{"compound": "orthorhombic Ba2PbF6", "space_group": "Immm", "system": "+0.8% (010) biaxial strain", "method": "r2SCAN+SOC", "strain energy E_s [meV/atom]": 0.754, "mean in-plane stress (negative in compression) [GPa]": 0.795}
{"compound": "Mo3WO12", "space_group": "Cm", "system": "+2.4% biaxial strain in the (001) plane, other dimensions held", "method": "r2SCAN+SOC", "strain energy E_s [meV/atom]": 12.95, "mean in-plane stress (negative in compression) [GPa]": 5.534}
{"compound": "rhombohedral InGaAl2O6", "space_group": "R-3", "system": "-1% [0001] uniaxial strain", "method": "r²SCAN", "strain energy E_s [meV/atom]": 0.907, "uniaxial normal stress (compression negative) [GPa]": -2.777}
{"compound": "stannite-type AZTS", "system": "+0.5% (001) biaxial strain", "method": "BEEF-vdW", "strain energy E_s [meV/atom]": 0.164, "mean in-plane stress (negative in compression) [GPa]": 0.262}
{"compound": "orthorhombic ZrGe (zirconium monogermanide)", "space_group": "Cmcm", "system": "+3% (001) biaxial strain", "method": "PET-OMAD-S (machine-learned potential)", "strain energy E_s [meV/atom]": 19.72, "mean in-plane stress (negative in compression) [GPa]": 5.347}
{"compound": "orthorhombic YRuIr", "space_group": "Imma", "system": "-3% (001) biaxial strain", "method": "PET-OMAD-S (machine-learned potential)", "strain energy E_s [meV/atom]": 24.30, "mean in-plane stress (negative in compression) [GPa]": -7.778}
{"compound": "rhombohedral Re4S4Te3Se", "space_group": "R3m", "system": "+1% (0001) biaxial strain", "method": "PET-OMat-S (machine-learned potential)", "strain energy E_s [meV/atom]": 2.270, "mean in-plane stress (negative in compression) [GPa]": 1.665}
{"compound": "cubic CdLa3O", "space_group": "Pm-3m", "system": "-1% [110] uniaxial strain", "method": "HSE12s", "strain energy E_s [meV/atom]": 0.849, "uniaxial normal stress (compression negative) [GPa]": -0.991}
{"compound": "trigonal RbPbTlBr6", "space_group": "P312", "system": "-0.75% (11-20) biaxial strain", "method": "PBEsol", "strain energy E_s [meV/atom]": 0.117, "mean in-plane stress (negative in compression) [GPa]": -0.062}
{"compound": "Pb4CdSTe4", "space_group": "R3m", "system": "+2.4% shear strain between [11-20] and [1-100]", "method": "r²SCAN", "strain energy E_s [meV/atom]": 0.751, "shearing stress (τ) [GPa]": 0.315}
{"compound": "Mg2CdZn3O6", "space_group": "P3m1", "system": "-1.6% biaxial strain in the (10-10) plane", "method": "MACE-MPA-0 (machine-learned potential)", "strain energy E_s [meV/atom]": 4.744, "mean in-plane stress (negative in compression) [GPa]": -4.609}
{"compound": "rhombohedral Ca2LaTaO6", "space_group": "R-3", "system": "-0.8% (0001) biaxial strain", "method": "r²SCAN", "strain energy E_s [meV/atom]": 1.815, "mean in-plane stress (negative in compression) [GPa]": -2.533}
{"compound": "β-gallium mononitride", "system": "biaxially strained by -2.4% in the (001) plane, cell otherwise fixed", "method": "CHGNet 0.3.0 (machine-learned potential)", "strain energy E_s [meV/atom]": 19.14, "mean in-plane stress (negative in compression) [GPa]": -10.80}
{"compound": "InGa3NP2As", "space_group": "Pmm2", "system": "-3% biaxial strain in the (001) plane", "method": "LDA", "strain energy E_s [meV/atom]": 15.82, "mean in-plane stress (negative in compression) [GPa]": -4.600}
{"compound": "titanite-type CaGe2O5", "space_group": "C2/c", "system": "-1% (001) biaxial strain", "method": "SevenNet-0 (machine-learned potential)", "strain energy E_s [meV/atom]": 1.726, "mean in-plane stress (negative in compression) [GPa]": -2.367}
{"compound": "triclinic CaAuF5", "space_group": "P-1", "system": "biaxially strained by +1% in the (001) plane, cell otherwise fixed", "method": "r²SCAN", "strain energy E_s [meV/atom]": 0.726, "mean in-plane stress (negative in compression) [GPa]": 0.666}